[PBE+SOC] SnGeTe2Se2, sheet: electronic density of states near the Fermi level (within about 0.4 eV) = 0.453 states/eV per atom
[LDA] 211 MAX phase Nb2AlC: electronic density of states near the Fermi level (within about 0.4 eV) = 0.372 states/eV per atom
[PBE+D3] InGa2AlSe6 (R3, no. 146) (remark: doubtful): electronic density of states near the Fermi level (within about 0.4 eV) = 0.023 states/eV per atom
[RPBE] rock salt niobium monocarbide (Fm-3m, no. 225): electronic density of states near the Fermi level (within about 0.4 eV) = 0.378 states/eV per atom
[GGA-PBE] SiSn (P3m1): electronic density of states near the Fermi level (within about 0.4 eV) = 0.162 states/eV per atom
[LDA] D023 hafnium trialuminide (I4/mmm, no. 139): electronic density of states near the Fermi level (within about 0.4 eV) = 0.274 states/eV per atom
[LDA] MgAg2 (Immm, no. 71): electronic density of states near the Fermi level (within about 0.4 eV) = 0.274 states/eV per atom
[rev-vdW-DF2] Ti2ZrS3Se3 (P3m1), As substituting for Se (site 1 of 3), 16.7% As: electronic density of states near the Fermi level (within about 0.4 eV) = 0.359 states/eV per atom
[GGA-PBEsol] L12 Pt3Pb (Pm-3m): electronic density of states near the Fermi level (within about 0.4 eV) = 0.317 states/eV per atom
[GGA-PBE] TiW2TaSi4 (Pmm2, no. 25): electronic density of states near the Fermi level (within about 0.4 eV) = 0.476 states/eV per atom
[r²SCAN] TiTa3Al2C2 (P3m1, no. 156), neutral Va_Ta defect (site 2 of 3), 32-atom simulation cell: electronic density of states near the Fermi level (within about 0.4 eV) = 0.333 states/eV per atom
[r²SCAN] zinc silicon arsenide (ZnSiAs2) (R3m, no. 160), Ga_Zn defect, 1/7 substitution: electronic density of states near the Fermi level (within about 0.4 eV) = 0.145 states/eV per atom
[r²SCAN] rock salt scandium nitride, neutral Va_N defect, 32-atom simulation cell: electronic density of states near the Fermi level (within about 0.4 eV) = 0.105 states/eV per atom
[rev-vdW-DF2] BaMoO3 (Cmmm, no. 65), Sc_Mo defect, (110) biaxial strain ε∥ = +2% (ordered-cell indexing), 16.7% Sc: electronic density of states near the Fermi level (within about 0.4 eV) = 0.355 states/eV per atom
[GGA-PBEsol] Fe5Co4Ni (P4/mmm, no. 123): electronic density of states near the Fermi level (within about 0.4 eV) = 0.917 states/eV per atom, DOS spin polarization near EF = -64.95 %, maximum spin magnetic moment on a single atom = 2.715 μB
[GGA-PBE] InGaAl2Se6 (R3, no. 146) (remark: doubtful): electronic density of states near the Fermi level (within about 0.4 eV) = 0.024 states/eV per atom
[r²SCAN] ordered Zr0.75Ti0.25C (Pm-3m, no. 221), neutral Ti_Zr defect, 32-atom simulation cell: electronic density of states near the Fermi level (within about 0.4 eV) = 0.141 states/eV per atom
[r²SCAN] ordered Si0.5Ge0.25Sn0.25 (R3m, no. 160): electronic density of states near the Fermi level (within about 0.4 eV) = 0.058 states/eV per atom
[r²SCAN] Y3ThN4 (Pm-3m, no. 221): electronic density of states near the Fermi level (within about 0.4 eV) = 0.175 states/eV per atom, maximum phonon frequency at Γ (simulation cell) = 412.6 cm^-1, enthalpy of mixing ΔH_mix from the Fm-3m end members ThN and YN = 3.793 meV per atom
[GGA-PBEsol] titanium disilicide (TiSi2) (C2/c, no. 15), Ge_Si defect (12-fold site), 1/20 substitution: electronic density of states near the Fermi level (within about 0.4 eV) = 0.286 states/eV per atom
[optB88-vdW] SnGe3 (P3m1): electronic density of states near the Fermi level (within about 0.4 eV) = 0.115 states/eV per atom
[r²SCAN] In5N2P3 (Cm, no. 8): electronic density of states near the Fermi level (within about 0.4 eV) = 0.081 states/eV per atom
[GGA-PBEsol] PbCdTe2 (R-3m): electronic density of states near the Fermi level (within about 0.4 eV) = 0.168 states/eV per atom
[GGA-PBE] BaPd2PSb (P4mm) (remark: doubtful): electronic density of states near the Fermi level (within about 0.4 eV) = 0.414 states/eV per atom